{"compound": "α-cristobalite SiO2(101) with 4.9 NH2 per nm²", "system": "etch step (*O)2SiF2 + HCl(g) → (*O)SiClF2 + *OH (HCl breaking the Si-O back bond; once the site has reacted with 1 HF), 1.63 nm² cell", "method": "rev-vdW-DF2//r2SCAN+rVV10", "remark": "r2SCAN+rVV10 missed its lab check on barriers; a proton is already shared or passed in the adsorbed state; the surface is metastable, as it has a lower form", "intrinsic activation barrier (referenced to the adsorbed reactants) [eV]": 1.56, "overall activation barrier ΔE‡ (largest uphill difference between any state and a subsequent one) [eV]": 1.56}